Y₃Au₃Sb₄ [I4̄3d], temperature: 600, carriers: holes, doping: 19; r2SCAN; AMSET peak σS² along the most favorable axis divided by σS² along the least favorable axis at equal p-type doping and 600 K: 1.0; ZT_max (p-type, T = 600 K, κph assumed): 1.84; valence-band deformation potential: 0.9 eV; optical dielectric constant (AMSET input): 22.4
Hg₂As₃P [P2₁], temperature: 600, carriers: holes, doping: 19; r2SCAN; AMSET peak σS² along the most favorable axis divided by σS² along the least favorable axis at equal p-type doping and 600 K: 2.0; valence-band deformation potential: 1.8 eV; optical dielectric constant (AMSET input): 13.9; relative permittivity εr (static, AMSET input): 19.3; polar phonon effective energy ħω_eff: 9 meV; longitudinal (P-wave) modulus fed into AMSET: 78 GPa
YRhTe [F4̄3m], temperature: 600, carriers: holes, doping: 19; r2SCAN; AMSET peak σS² along the most favorable axis divided by σS² along the least favorable axis at equal p-type doping and 600 K: 1.0; ZT_max (p-type, T = 600 K, κph assumed): 0.94; valence-band deformation potential: 1.3 eV; optical dielectric constant (AMSET input): 14.8